amorphous In-Ga-Zn oxide (In:Ga:Zn = 10:1:1), O atom (of a hydroxyl; neighbours Zn at 2.05 Å (which has 5 O), In at 2.26 Å (6 O), In at 2.27 Å (6 O); H at 0.968 Å; 0.97 Å from the defect) at interstitial H (charge +1; as a hydroxyl; nearest metals Zn at 2.5 Å, In at 2.7 Å, In at 2.8 Å, In at 2.8 Å and In at 3.4 Å), 1 eV broadening, energy scale calibrated to ZnO's measured peak; LAK with a full core hole on r2SCAN geometries (remark: such values missed their lab check; a learned potential made the glass); rising-edge energy at 0.25 Mb in the O K-edge absorption spectrum: 533.07 eV; center of gravity of the O K-edge absorption from 528 to 548 eV: 539.08 eV; 1st peak energy in O K-XANES (of 2 peaks): 536.0 eV; O K-edge absorption peak energy (2nd of 2 peaks): 540.6 eV
reaction Rh(acac)(cod)* → Rh(cod)* + acac* on Rh(111) precovered with 23.5 B per nm², 1.57 nm² cell, acac: acetylacetonate, cod: 1,5-cyclooctadiene; harmonic transition-state theory on rev-vdW-DF2 (remark: this method missed its lab check on clean surfaces' barriers; the layer has a lower arrangement that the search missed; the barrier may be far too high, as the path may not begin at the reactant's lowest pose; the saddle has no imaginary mode on a rigid slab; the surface itself rearranges; the search may have missed a lower arrangement of the layer; DFT didn't follow the whole path; the saddle is mainly another motion than the bond's breaking; may be too fast, as any rise to the separated fragments isn't counted); base-10 logarithm of the reactive sticking coefficient at 300 °C: 0.0
In-Ga-Zn oxide (amorphous, 3:1:1 metal atomic ratio), Zn atom (bonded to 3 O; to 4 O without the defect; 1.99 Å from the defect) at an O vacancy with one H 3.9 Å away (charge -1; as H on metal; the missing O was bonded to 2 In and 1 Zn; the metals nearest to the vacant site are Ga at 1.1 Å, Zn at 1.8 Å, Zn at 2.0 Å, In at 3.3 Å and Zn at 3.4 Å); HSE06 on r2SCAN geometries (remark: such values missed their lab check; a learned potential made the glass; it may ionize in a larger cell; metals trap two of the electrons, and in HSE06 such forms are almost never as stable as charge +1); ⁶⁷Zn quadrupole coupling constant (C_Q): 36.8 MHz
hydroxylated monoclinic HfO2(-111) with terminal and bridging OH densities of 2.3 and 2.3 nm⁻² respectively, ordered monolayer of the aminosilane C8H21NSi (O-H* + R-SiMe2(NMe2) → O-SiMe2R* + HNMe2, R = butyl), grafting density 2.29 molecules/nm², 1 per simulation cell; rev-vdW-DF2 (remark: this kind of calculation missed its lab check; such tilts were far too large); tail tilt angle θ from the surface normal: 64 deg